Calculated properties

monoclinic hafnium dioxide, Hg dopant on a Hf site, net spin 1 μB at charge -3 and 0 μB at charge -4, in a metastable form at charge -4; r²SCAN (remark: one charge is never the lowest (negative U); the host also self-traps holes; such energies were too low in their lab check); photon energy of vertical emission on hole capture at charge -4, if radiative 2.34 eV
the reaction CHCHC(CCH)CHC* → CHCC(CH)CHC* + CH* on Ru(10-15); rev-vdW-DF2; stretched C–C distance of the dissociating bond in the transition state 2.02 Å; TS imaginary mode frequency with a frozen slab (absolute value) 336 cm-1; net charge on the adsorbate at the saddle point (Bader partitioning) -1.78 e; zero-point energy correction to the forward activation energy -0.14 eV
wurtzite AlN (P63mc), interstitial Fe, charge +2, no free-carrier scattering, averaged over directions; PBEsol (partly with r²SCAN force constants) + T-matrix and Boltzmann transport (remark: the same calculation in r2SCAN missed its lab check on dopants that give free carriers; the defect's scattering is probably a little low); 300 K lattice thermal conductivity at a defect density of 1E17 cm-3 312 W m-1 K-1; lattice thermal conductivity at 300 K for a defect concentration of 1 × 10¹⁸ cm⁻³ 308 W m-1 K-1; lattice thermal conductivity κl (300 K, 1e19 defects/cm³) 275 W m-1 K-1; phononic thermal conductivity at 300 K with 1 × 10²⁰ defects per cubic centimeter 155 W m-1 K-1; kL (300 K, defect conc. 1e21 cm⁻³) 49.8 W m-1 K-1
capture of a free electron by vapor-phase Mo(C2H4)(CO)3 with dissociation to Mo(C2H4)(CO)2⁻ + CO; B2GP-PLYP-D3(BJ)//ωB97X-D3(BJ) (remark: not checked against measurements); thermodynamic threshold (T = 0 K) 0.93 eV
the reaction RuCp2(g) + [AlH(CH3)2]3(g) → RuAl(s) + 2 Al(CH3)3(g) + 2 CpH(g) + 1/2 H2(g); rev-vdW-DF2 (remark: this method missed its lab check, putting depositions too far uphill); reaction energy from total electronic energies 0.02 eV; Gibbs free energy of reaction at 200 °C and 1 bar partial pressure of each gas -1.93 eV; Gibbs free energy of reaction at 300 °C and 1 bar partial pressure of each gas -2.33 eV; Gibbs free energy of reaction at 400 °C and 1 bar partial pressure of each gas -2.72 eV
gaseous NiCl2(NCMe), NCMe: acetonitrile; PBE0-D3(BJ); ΔE(BS singlet − triplet) 46.8 kJ mol⁻¹
the aqueous cleavage of the Si-N bond of Si(NHSiH3)2(OH)-NHSiH3 (a cluster model of silicon nitride) by HF with HCl, 3 further explicit waters, etchant at 1 mol/L, its parts already together, associative path; ωB97M-V/C-PCM//B3LYP-D4 (remark: this method missed its lab check; in ωB97M-V/SMD it lies below a neighboring minimum, so is no barrier from that side); Gibbs free energy of the second transition state (H transfer) relative to the separated reactants at 25 °C -18.3 kJ mol⁻¹
polar orthorhombic (Pca21) Hf0.5Zr0.5O2 with Y on 12.5% of the cation sites and Ta on 12.5% of the cation sites, stress-free, one quasi-random Hf12Zr12Y4Ta4O64 cell, uniform polarization reversal through the tetragonal structure; r²SCAN+rVV10; mean anion travel with respect to the cation sublattice 0.566 Å; effective anion charge averaged over the switching path -1.97 e
p(2×1)-O/Mo(110) (0.5 ML, threefold hollow), C atom (in C4H9S; bonded to 2 H and 2 C; one of 2 alike) of reacted BuSH (split into C4H9S (on Mo) and H (on Mo)), coverage 0.89 per nm²; PBEsol ΔSCF on r²SCAN+rVV10 geometries (remark: its lab check passed, but had no case like this; other products may be lower; the hole is probably overscreened in this small cell); C 1s core-level binding energy relative to EF (calibrated against one experimental peak) 284.71 eV
hydroxylated monoclinic ZrO2(-111) with 4.5 bridging OH nm⁻², reaction [C6H6N]* + Ru(tmm)(CO)3 → [C6H6N]Ru(tmm)(CO)2* + CO (Ru(tmm)(CO)3 = tricarbonyl(trimethylenemethane)ruthenium) at a full inhibitor layer of aniline (bound by aniline + OH* → C6H6N* + H2O; 2.3 per nm²), 1.33 nm² cell; r²SCAN+rVV10 (remark: not checked against measurements; the separated products may be too high); reaction energy from the separated reactants to the separated products 0.90 eV
P21/c ZrO2 containing clusters of neighboring substitutional Ce atoms at an overall cation fraction of 12.5%, stress-free, Zr28Ce4O64 cell; r²SCAN; one third of the trace of the static dielectric tensor at fixed strain 22.0; lowest principal static dielectric constant at constant strain 18.8; middle eigenvalue of the static dielectric tensor at fixed strain 22.5; highest principal static relative permittivity at constant strain 24.8
bare amorphous InGaZnO4, C atom (bonded to 3 H and C) of intact adsorbed EtSH, coverage 0.86 per nm²; PBEsol ΔSCF on r²SCAN+rVV10 geometries (remark: its lab check passed, but had no case like this; one small patch, and a learned potential made the glass; at best metastable, as a reacted form is lower); C 1s core-level binding energy (CLBE, from the surface's pre-adsorption vacuum level, aligned to one measured peak) 290.47 eV
pristine Ir(111), ordered monolayer of the thiol C8H18S (R-SH → RS* + ½ H2, R = octyl), 5.24 molecules per nm², 1 per cell; r²SCAN+rVV10 on rev-vdW-DF2 geometries (remark: not checked against measurements; a thicker slab probably binds a little more strongly); per-molecule reaction energy ΔEr (from the uncoated surface and gaseous reactant, ΔEr < 0 favorable) -2.32 eV
isolated system of one neutral neon atom and one neutral palladium atom, lowest electronic state found, relative to the separate atoms; scalar-relativistic r²SCAN (remark: not checked against measurements); E_int at R = 1.8 Å 1.558 eV; E_int at R = 2 Å 0.573 eV; E_int at R = 2.2 Å 0.195 eV; E_int at R = 2.4 Å 0.049 eV; E_int at R = 2.6 Å -0.008 eV
F + F system (two neutral atoms in free space), lowest electronic state found, the interaction energy over the bare nuclei's repulsion; scalar-relativistic r²SCAN (remark: not checked against measurements); Coulomb screening factor for atoms 1.3 Å apart -0.00164
Al2 Ge2 Sr3 (Immm), r2SCAN structure, axes a < b < c; HSE06; areal ballistic conductance for transport normal to the (001) plane 0.0461 ×10¹⁵ S/m²; areal ballistic conductance for transport normal to the (100) plane 0.227 ×10¹⁵ S/m²; areal ballistic conductance for transport normal to the (010) plane 0.183 ×10¹⁵ S/m²; areal ballistic conductance for transport normal to the (110) plane 0.221 ×10¹⁵ S/m²; areal ballistic conductance for transport normal to the (101) plane 0.222 ×10¹⁵ S/m²; areal ballistic conductance for transport normal to the (011) plane 0.179 ×10¹⁵ S/m²
isolated system of one neutral beryllium atom and one neutral sulfur atom, lowest electronic state found, relative to the separate atoms; scalar-relativistic Hartree-Fock (remark: not checked against measurements); E_int at R = 0.07 Å 8354.1 eV; E_int at R = 0.1 Å 4974.7 eV; E_int at R = 0.125 Å 3503.9 eV; E_int at R = 0.15 Å 2597.1 eV; E_int at R = 0.2 Å 1590.2 eV; E_int at R = 0.25 Å 1061.3 eV
Cl2 on Si(100)-(2×1) where every dimer carries one NH2 on one atom and one H on the other, the NH2 always on the same side of the row, coverage 0.85 per nm², intact; r²SCAN+rVV10 (remark: at best metastable, as a reacted form is lower in r2SCAN+rVV10); length of the shortest adsorbate-to-surface Cl-N bond 2.25 Å; min. d(H···Cl), H-bond with surface N-H as the donor 2.58 Å; largest Δr(Cl–Cl) upon adsorption 0.173 Å
Ca-doped tetragonal (P42/nmc) ZrO2 with Ca on 3.12% of cation sites and compensating vacancies on 1.56% of O sites, clamped to the polar phase's (111) plane at +3% biaxial strain, in its own lowest orientation, one quasi-random Zr31CaO63 cell; PBEsol (remark: the same calculation in r2SCAN+rVV10 missed its lab check; the tetragonal cell is distorted, and is tetragonal only on average; linear only in small fields); one third of the trace of the static dielectric tensor at fixed strain 39.0; static relative permittivity perpendicular to the film plane, strain held fixed, 4-fold axis inclined about 55° to the normal 29.9; lowest principal static dielectric constant at constant strain 22.3; middle eigenvalue of the static dielectric tensor at fixed strain 35.4; highest principal static relative permittivity at constant strain 59.4
a Ge dangling bond (backed by three Ge) near the interface of HfO2 on Ge(001), 0.7 Å into the Ge from interface 2, the lower (001) face of Ge against HfO2, total charge 0, reaction: Ge• + H2 → Ge-H + H; LC-ωPBE + transition-state theory with a kT/h prefactor (remark: one path at one site in one model; the released atom ends up bonded, not free; an end point may not be fully relaxed; may include a change elsewhere in the stack; more than one step, with one saddle converged; not checked against measurements); log10(k_rev/s⁻¹) with zero-point energy correction at 125 °C 6.1; log10(k_rev/s⁻¹) with zero-point energy correction at 400 °C 9.1
a-SiO2 with a surface OH coverage of 4.1 per nm², reaction O-[C3H9Si]* + HfCp(NMe2)3 → O-Hf(C5H5)(NMe2)2* + [C3H9Si]NMe2 (HfCp(NMe2)3 = (cyclopentadienyl)tris(dimethylamido)hafnium) at a full inhibitor layer of (dimethylamino)trimethylsilane (bound by SiMe3(NMe2) + H* → SiC3H9* + C2H7N; 2.8 per nm²), less one molecule per cell,, 1.45 nm² cell, gas at 10 Pa; transition-state theory on rev-vdW-DF2//r²SCAN+rVV10 (remark: not checked against measurements; one patch of a glass that a learned potential made; the slab has a lower form; with estimated vibrations); log10 of the surface reaction rate constant relative to the adsorbed state, k in s⁻¹, T = 250 °C -15.2
aqueous [Ta(SO4)2(OH)(H2O)3] complex, dodecahedral, singlet, ligand bound by 4 sulfuryl O; ligand, in any protonation state: sulfate; B3LYP-D4/C-PCM with 12 explicit outer waters; mean bond length from Ta to the ligand's sulfuryl O 2.163 Å; Ta–O(H) bond length (avg.) 1.944 Å; mean Ta–O(water) bond distance 2.126 Å; number of hydrogen bonds donated to outer-sphere water molecules 6; number of H-bonds accepted by the solute from the outer waters 2
In-Ga-Zn oxide (amorphous, 1:1:2 metal atomic ratio), Zn atom (bonded to 4 O; 3.28 Å from the defect) at an O vacancy (charge 0; the missing O was bonded to 2 In and 2 Zn; nearest metals Zn at 1.7 Å, In at 2.2 Å, In at 2.6 Å, Zn at 3.0 Å and Ga at 3.1 Å); HSE06 on r²SCAN geometries (remark: such values missed their lab check; a learned potential made the glass); ⁶⁷Zn quadrupole coupling C_Q (eQV_zz/h) -14.6 MHz
beta-silicon nitride, C dopant on a Si site, charge -1, spin 1/2, about C1 symmetry, nucleus: Si with 4 N at 1.72 to 1.75 Å, 2.72 Å from the atom with the most spin; HSE06 (remark: this charge is never the stable one; the isotropic part lacks core polarization); smallest-magnitude principal value of the ²⁹Si hyperfine tensor -45.5 MHz; intermediate-magnitude principal value of the ²⁹Si hyperfine tensor -46.0 MHz; ²⁹Si HF tensor principal value Aii (largest in magnitude) -52.9 MHz
stepped Si(001)-(2×1) with rebonded SB steps, Cl-terminated except at the reaction site, reaction CH3* + H* → CH4(g) (recombinative desorption) at two neighbouring rebonded atoms at a step's foot (Si-CH3 and Ge-H), 4.73 nm² cell; transition-state theory on rev-vdW-DF2//r²SCAN+rVV10 (remark: r2SCAN+rVV10 missed its lab check on barriers); log10 k (k in s⁻¹) at 400 °C -4.1; log10 k (k in s⁻¹) at 600 °C -0.1; log10 k (k in s⁻¹) at 800 °C 2.5; log10 k (k in s⁻¹) at 1000 °C 4.2
wz-GaN:Mg,Zr with 16.7% Mg and 16.7% Zr as percentages of all cation sites, (0001) film at +2% biaxial strain, one quasi-random Ga32Mg8Zr8N48 cell, single domain; r²SCAN (remark: the same calculation in r2SCAN+rVV10 missed its lab check); effective piezoelectric coefficient d33,f of a clamped film along the film normal 11.18 pm/V
amorphous In-Ga-Zn oxide (In:Ga:Zn = 3:1:2), Zn atom (neighbours O at 1.92, 1.98, 2.01 and 2.03 Å; nearest metal Ga at 3.00 Å; 2.03 Å from the defect) at an O vacancy (charge +2; the missing O was bonded to 2 In and 1 Zn; nearest metals Zn at 2.0 Å, In at 2.3 Å, In at 2.6 Å, Ga at 3.2 Å and Zn at 3.3 Å); HSE06 ΔSCF on r²SCAN geometries (remark: not checked against measurements; a learned potential made the glass; without the cell's charged background, about 0.2 eV higher per unit of positive charge); core-electron binding energy shift ΔCEBE of Zn 2p from the Zn mean in the defect-free film 0.59 eV
O_i near the a-HfO2/a-In3GaZn2O8 interface, 2.8 Å into the amorphous HfO2 from interface 1, bonded to 3 Hf + 1 O at charge +2, bonded to 3 Hf at charge -2; HSE06 (remark: one site in one model; the defect moves or rebonds away from this site); net spin moment, q = 0 0.00 Bohr magnetons; d_min of the O atom (bond to Hf, q = 0) 2.135 Å; IAO-based partial atomic charge on O at total charge 0 -0.83 e
reaction Rh(C2H4)2(Cp)* → Rh(cyclo[CCHCHCHCH])(C2H4)2* + H* on Rh(111) precovered with 5.7 NH per nm², 1.57 nm² cell; harmonic transition-state theory on RPBE//rev-vdW-DF2 (remark: any barrier to entering the layer is left out; may be too fast, as any rise to the separated fragments isn't counted); base-10 logarithm of the reaction probability per incident gas molecule at 300 °C, if not blocked by the layer -18.3
HF attack on Si(OH)3-H with Si–H cleavage in water, 3 further explicit waters, etchant at 1 mol/L, associative path; DLPNO-CCSD(T)/CBS//B3LYP-D4 plus ωB97M-V/SMD solvation (remark: this method missed its lab check); free energy of the pre-reaction complex with respect to the isolated reactants at 25 °C 19.8 kJ mol⁻¹; ΔG‡(TS1) relative to separated reactants (Si–F formation + 2 H transfers, 25 °C) 60.9 kJ mol⁻¹; relative Gibbs energy of the intermediate adduct (25 °C, separated reactants taken as zero) 57.0 kJ mol⁻¹; ΔG(TS2, Si–H cleavage + H transfer) vs. separated reactants at 25 °C 77.0 kJ mol⁻¹; Gibbs free energy change from the separated reactants to the product complex at 25 °C -95.8 kJ mol⁻¹
CH2C(CH2)N on the Ni/Si-terminated NiSi(111) surface at an initial Si adatom coverage of 13.0 nm⁻², 1.16 nm² cell; rev-vdW-DF2; d(C_ads–Si_surf), shortest 1.93 Å; d(N_ads–Si_surf), shortest 1.75 Å; maximum C-H bond length within the adsorbate 1.11 Å; length of the longest C-C bond within the adsorbed species 1.50 Å; d(C–N) in the adsorbate 1.42 Å
gaseous MoF2(OH), name: difluoro(hydroxo)molybdenum; B2GP-PLYP-D3(BJ)//ωB97X-D3(BJ) (remark: not checked against measurements; a ground state's spin is unsure; spin-contaminated); adiabatic electron affinity (EA_a) 0.96 eV; anion VDE 1.06 eV